DFT results

ordered Sn0.375Si0.125Ge0.5 in P3m1, #156
functional: revPBE
density of states within about 0.2 eV of the Fermi level: 0.174 states/eV per atom